Simulation summary

According to DFT (r2SCAN), Ce5AgSn3 (space group P6_3/mcm, #193) has an electron occupation of the 5s subshell per tin atom of 1.4, a centre of gravity of the occupied Sn 5s states with respect to the Fermi energy of -6.92 eV, an electron occupation of the 5p subshell per tin atom of 2.9 and a centre of gravity of the occupied Sn 5p states with respect to the Fermi energy of -1.53 eV.
At the r²SCAN+rVV10 level, SnGeO3 (space group P2_1/c, #14) shows a conduction-band effective mass at 8° from the normal to the (001) plane of 0.49 m0, a conduction-band effective mass at 8° from the a axis of 0.51 m0 and an electron effective mass m_e* along the b direction of 0.93 m0.
According to DFT (r2SCAN), Ti6CoRh (space group I4/mmm) has a Ti 3d contribution to N(E_F) in states per eV per Ti atom of 1.04, a Co 3d contribution to N(E_F) in states per eV per Co atom of 0.32 and a Rh 4d contribution to N(E_F) in states per eV per Rh atom of 0.24.
At the r²SCAN+rVV10 level, Li2SrNpCl8 (space group P2/m) shows a Np atomic magnetic moment μ(Np) of 2.84 μ_B.
At the r²SCAN+U level, K2AgCoF6 (space group P-1, #2) shows an EFG V_zz (K) of -1.45 ×10²¹ V/m², a η of the EFG at K of 0.15, a magnitude of the K quadrupole coupling constant of 2.11 MHz, a frequency of the uppermost K NQR line of 1.06 MHz, an EFG V_zz (Ag) of 1.15 ×10²¹ V/m² and a η of the EFG at Ag of 0.57.
At the r²SCAN+rVV10 level, Cs3Ce2YSe6 (space group C2/m, #12) shows a mean Cs Bader volume of 38.1 Å^3, a mean Ce Bader volume of 21.6 Å^3, a mean Y Bader volume of 15.7 Å^3 and a mean Se Bader volume of 39.0 Å^3.
According to DFT (r2SCAN), lanthanum(III) selenate (La2(SeO4)3) (space group C2/c, #15) has a mean La Bader volume of 18.1 Å^3, a mean Se Bader volume of 8.4 Å^3 and a mean O Bader volume of 16.7 Å^3.
According to DFT (r2SCAN), Sr2Pd5Pt5 (space group Pmmm) (remark: metallic, and in good metals electrons carry most of the heat) has a Pugh ratio (K/G) of 2.28, a longitudinal sound velocity of 4.35 km/s, a shear sound velocity of 2.29 km/s, an average sound speed v_avg of 2.56 km/s, a Debye temperature of 288 K and a minimal lattice thermal conductivity (k_min) of 0.71 W/mK.
At the DFT (r2SCAN) level, Ir2CrAl (space group I4/mmm, #139) shows a calculated energy band gap of 0.00 eV.
According to DFT (r2SCAN), CdSnP14 (space group Pnma) has a mean Cd Bader volume of 22.1 Å^3, a mean Sn Bader volume of 28.7 Å^3 and a mean P Bader volume of 22.1 Å^3.
According to hybrid DFT (HSE06), NaCeSn2Cl8 (space group P-1) has a largest absolute integrated magnetization in any Ce atomic sphere of 0.98 μ_B.
At the DFT (r2SCAN) level, La2Co3Ge5 (space group Ibam, #72) shows a La 5d contribution to N(E_F) in states per eV per La atom of 0.49, a La 4f contribution to N(E_F) in states per eV per La atom of 0.085, a Co 3d contribution to N(E_F) in states per eV per Co atom of 0.88, a Ge 4s contribution to N(E_F) in states per eV per Ge atom of 0.025 and a Ge 4p contribution to N(E_F) in states per eV per Ge atom of 0.27.
At the r²SCAN+U+rVV10 level, C2H6MnO6 (space group P2_1/c, #14) shows a shear modulus of elasticity of 11.0 GPa, a Young's modulus (Y) of 28.8 GPa, a Poisson's coefficient ν of 0.31, a theoretical density of 2.07 g cm⁻³, a bulk modulus under hydrostatic loading of 23.7 GPa and an elastic anisotropy (universal index) of 0.75.
At the r²SCAN+rVV10 level, Na2Ce2US6 (space group C2/m, #12) shows a hole effective mass along b of 26 m0 and a hole effective mass along the a axis of 34 m0.
According to DFT (r2SCAN), yttrium hypocarbide (Y2C) (space group Fd-3m, #227) has an electron occupation of the 4d subshell per yttrium atom of 1.9, an electron occupation of the 2p subshell per carbon atom of 3.4 and a centre of gravity of the occupied C 2p states with respect to the Fermi energy of -2.06 eV.
At the DFT (r2SCAN) level, La6Zn5Sb (space group Cmmm) shows a ρ × λ (worst axis) of 31.2 ×10⁻¹⁶ Ω m².